Calculated properties

Compound & Symmetry & System & Functional & Remark & Result \\
\hline
WO3 (tungstia) & P63/mcm & mobile electrons & r2SCAN with spin–orbit coupling & - & Seebeck coefficient at 600 K (doping 1e+18 per cm³) -530 μV/K; Seebeck coefficient at 600 K (doping 1e+19 per cm³) -338 μV/K; Seebeck coefficient at 600 K (doping 1e+20 per cm³) -184 μV/K; Seebeck coefficient at 600 K (doping 1e+21 per cm³) -63 μV/K \\
Sb2Te3 (diantimony tritelluride) & C2/m & mobile electrons & r2SCAN with spin–orbit coupling & The undoped crystal's own electrons and holes change the coefficient by 10 μV/K or more up to 10¹⁹ per cm³ at 600 K and up to 10²⁰ at 900 K, and the second set's often at heavier doping and lower temperature too. Those values hang on the gap, and on giving electrons and holes the same relaxation time. r2SCAN usually makes a gap too narrow. HSE06 gives these bands a gap of 0.38 eV & Seebeck coefficient at 600 K (doping 1e+18 per cm³) -98 μV/K; Seebeck coefficient at 600 K (doping 1e+19 per cm³) -265 μV/K; Seebeck coefficient at 600 K (doping 1e+20 per cm³) -137 μV/K; Seebeck coefficient at 600 K (doping 1e+21 per cm³) -46 μV/K \\
Ga4BaO7 & P63/m & mobile electrons & r2SCAN with spin–orbit coupling & - & Seebeck coefficient at 600 K (doping 1e+18 per cm³) -437 μV/K; Seebeck coefficient at 600 K (doping 1e+19 per cm³) -244 μV/K; Seebeck coefficient at 600 K (doping 1e+20 per cm³) -91 μV/K \\
Sr6BiAlB6O18 & R-3 & p-type conduction & r2SCAN with spin–orbit coupling & - & Seebeck coefficient at 600 K (doping 1e+18 per cm³) 733 μV/K; Seebeck coefficient at 600 K (doping 1e+19 per cm³) 534 μV/K; Seebeck coefficient at 600 K (doping 1e+20 per cm³) 335 μV/K; Seebeck coefficient at 600 K (doping 1e+21 per cm³) 124 μV/K \\